DFT results

Crystal  Space group  System  Functional  Remark  Result
NbWSe2Te2  P-6m2, no. 187  -  DFT-PBE  doubtful  density of states within about 0.4 eV of the Fermi energy 0.495 states/eV per atom
BaCu2As2  I4/mmm, no. 139  -  DFT-PBEsol  -  density of states within about 0.4 eV of the Fermi energy 0.435 states/eV per atom
WRuN2  P3m1  neutral W vacancy (site 1 of 2), 32-atom cell  DFT-PBE  -  density of states within about 0.4 eV of the Fermi energy 0.565 states/eV per atom
Zr2CoNiSi4  Pm, no. 6  -  DFT (LDA)  -  density of states within about 0.4 eV of the Fermi energy 0.403 states/eV per atom
Zr3TiC4  Pm-3m  neutral Zr vacancy, 32-atom cell  DFT-r2SCAN  -  density of states within about 0.4 eV of the Fermi energy 0.247 states/eV per atom
TiTaNbC3  Cm  neutral Ta-on-Ti antisite, under +0.75% of biaxial strain in the (10-10) plane, 24-atom cell  DFT-r2SCAN  -  density of states within about 0.4 eV of the Fermi energy 0.310 states/eV per atom
VTaNbC3  P-1  neutral Ta vacancy, 24-atom cell  DFT-PBEsol  -  density of states within about 0.4 eV of the Fermi energy 0.355 states/eV per atom
HfTi3Si8  C222  neutral Hf-on-Ti antisite (site 1 of 2), 24-atom cell  DFT (LDA)  -  density of states within about 0.4 eV of the Fermi energy 0.329 states/eV per atom
HfWCN  P3m1, no. 156  S-for-N substitution, 25% S doping  DFT-r2SCAN  -  density of states within about 0.4 eV of the Fermi energy 0.339 states/eV per atom
La4BiSb  I4mm, no. 107  -  DFT-PBE  -  density of states within about 0.4 eV of the Fermi energy 1.215 states/eV per atom
Ti2TaCo3  Cm, no. 8  Nb-for-Ta substitution (11-fold site), 25% Nb doping  DFT-r2SCAN  -  density of states within about 0.4 eV of the Fermi energy 0.892 states/eV per atom
HfZrC2  R-3m  Mo substituting for Zr, under +1% of biaxial strain in the (0001) plane ({111} on the underlying cubic axes), 1 in 8  DFT (LDA)  -  density of states within about 0.4 eV of the Fermi energy 0.215 states/eV per atom
AlCu  C2/m, no. 12  -  PBE+D3(BJ)  doubtful  density of states within about 0.4 eV of the Fermi energy 0.331 states/eV per atom
NbWS4  P-6m2, no. 187  neutral vacant S site (next to 3 Nb), simulation box of 24 atoms  optB86b-vdW  -  density of states within about 0.4 eV of the Fermi energy 0.292 states/eV per atom
ordered Mo0.25W0.75Te2  Pm, no. 6  -  optB88-vdW  -  density of states within about 0.4 eV of the Fermi energy 0.307 states/eV per atom
Co5Pt4Pd  P4/mmm, no. 123  Au-for-Pt substitution (site 1 of 2), 12.5% Au doping  DFT-PBEsol  -  density of states within about 0.4 eV of the Fermi energy 1.211 states/eV per atom; spin polarisation near the Fermi level -63.19 %; net magnetic moment of the simulation cell (spin only) 21.66 μ_B; maximum site-projected spin moment 1.852 μ_B
Mo6AlSi  Pm-3, no. 200  As-for-Si substitution, substitution level 1/4  DFT-PBEsol  -  density of states within about 0.4 eV of the Fermi energy 0.489 states/eV per atom
SnSi5Ge5C  Pm, no. 6  Al-for-Si substitution (site 1 of 5), substitution level 1/10  DFT-r2SCAN  -  density of states within about 0.4 eV of the Fermi energy 0.104 states/eV per atom
ordered W0.25Mo0.75  P4/mmm, no. 123  neutral H interstitial, simulation box of 32 atoms  DFT-r2SCAN  -  density of states within about 0.4 eV of the Fermi energy 0.554 states/eV per atom
CdZn11  Pmm2, no. 25  neutral vacant Zn site (site 4 of 7), simulation box of 24 atoms  DFT-PBE  doubtful  density of states within about 0.4 eV of the Fermi energy 0.301 states/eV per atom
ZrMoWN3  Cmc2_1, no. 36  -  BLYP  -  density of states within about 0.4 eV of the Fermi energy 0.303 states/eV per atom
NbMo3C2N2  P3m1  P substituting for C (next to 6 Mo), 1 in 8  r²SCAN+rVV10  -  density of states within about 0.4 eV of the Fermi energy 0.291 states/eV per atom
Pt3PdGe2Si2  Pm, no. 6  Al-for-Ge substitution (next to 2 Ge, 2 Pd and 4 Pt), 12.5% Al doping  DFT (LDA)  -  density of states within about 0.4 eV of the Fermi energy 0.257 states/eV per atom
ordered Hf0.125Zr0.875N  C2/m, no. 12  Bi-for-Zr substitution (site 2 of 4), substitution level 1/14  DFT-PBE  -  density of states within about 0.4 eV of the Fermi energy 0.346 states/eV per atom
AlB2-type HfB2  P6/mmm, no. 191  vanadium-for-Hf substitution, substitution level 1/8  optB86b-vdW  -  density of states within about 0.4 eV of the Fermi energy 0.172 states/eV per atom
NaLi2TlTe3  P4/mmm, no. 123  -  DFT-PBE  doubtful  density of states within about 0.4 eV of the Fermi energy 0.414 states/eV per atom
HfMoN2  P-6m2  Nb substituting for Hf, 1 in 9  SCAN  -  density of states within about 0.4 eV of the Fermi energy 0.272 states/eV per atom
PtPBr  P3m1, no. 156  neutral vacant P site, simulation box of 27 atoms  rev-vdW-DF2  doubtful  density of states within about 0.4 eV of the Fermi energy 0.368 states/eV per atom
delta′-NbN  P63/mmc  Cl substituting for N, 1 in 18  DFT-PBEsol  -  density of states within about 0.4 eV of the Fermi energy 0.243 states/eV per atom
Ti2HgSn  Pmmm, no. 47  Bi-for-Sn substitution, 25% Bi doping  DFT-PBEsol  -  density of states within about 0.4 eV of the Fermi energy 0.818 states/eV per atom
ordered W0.5Mo0.5C  P-3m1, no. 164  -  DFT (LDA)  -  density of states within about 0.4 eV of the Fermi energy 0.304 states/eV per atom
W3NbS7Se  P3m1, no. 156  -  DFT (LDA)  -  density of states within about 0.4 eV of the Fermi energy 0.200 states/eV per atom